Σ57 [1-10] symmetric tilt grain boundary on the (558) plane of body-centred cubic Nb | GGA-PBEsol (remark: not checked against measurements; may depend on the cell's size) | W_sep: 4.46 J m⁻²
the fcc Cu(111) / bcc Mo(110) junction, listed from the bottom up, matched at 11:9 surface cells, strained by up to 1%, each crystal's close-packed rows turned from the last one's by 5° | PBEsol + Landauer transport (remark: the same calculation in r2SCAN missed its lab check; an idealized interface) | specific resistance: 1.35 fΩ m² | mean reflection coefficient for electrons arriving from the bottom Cu layer: 59.2 % | R̄ (incident from top Mo): 63.0 % | area-normalized Landauer conductance: 0.4534 ×10¹⁵ S/m²
stepped (000-1) surface of 4H-SiC (bilayer step height), all other surface sites capped by H, reaction H(g) + CH3* → CH2* + H2(g) (abstraction by a radical) at a surface Si atom at a step's edge, co-adsorbed H on an adjacent Si, slab supercell with 2.62 nm² surface area per side | transition-state theory on rev-vdW-DF2//r²SCAN+rVV10 (remark: r2SCAN+rVV10 missed its lab check on barriers; a barrierless path may exist) | log₁₀ of the rate of crossing the barrier from the gas, per free site, in s⁻¹, at p = 1 Torr and T = 1100 °C: 5.5
α-cristobalite SiO2(101) with 4.9 single silanols per nm², Zr atom (in C6H20HfN3O3Zr; bonded to 3 O, and to 2 O of the surface) of the adsorbed product of the step Zr-O-H* + Hf(NMe2)4 → Zr-O-Hf(NMe2)3* + HNMe2 (earlier: ZrCl4 binds at O-H and loses Cl as HCl, then H2O replaces the grafted group's Cl with OH, releasing HCl (three times)), coverage 0.61 per nm² | HSE06 ΔSCF on r²SCAN+rVV10 geometries (remark: not checked against measurements; the product may have lower forms; less sure, as electrons probably drifted into a level that the hole pulls down; less sure for a transition metal in a compound) | ΔE_B(Zr 3d5/2) relative to Zr bound to 4 Cl in ZrCl4(g): -1.49 eV